{"formula": "cubic As₁₂Rh₄Sr", "sg": "Im3̄, no. 204", "xc": "r2SCAN meta-GGA", "average volume per atom [A^3/atom]": 18.7}
{"formula": "tetragonal In₃Pd₁₂Ta", "sg": "P4/mmm, no. 123", "xc": "r2SCAN meta-GGA", "average volume per atom [A^3/atom]": 15.8}